{"formula": "h-BN", "sg": "P6_3/mmc", "case": "magnesium–boron defect pair (Mg_B–B_N), at the measured lattice, charge +2, spin 1/2, about Cs symmetry, nucleus: B with 2 N at 1.42 to 1.48 Å, 2.9 Å from the atom with the most spin, mean of 2 alike", "xc": "r²SCAN on HSE06 geometries", "remark": "in a test radical the isotropic part was over 25% off the all-electron value", "a_iso(¹¹B) [MHz]": 2.66, "axial part b of the boron-11 hyperfine tensor (where A∥ = a + 2b) [MHz]": 5.74}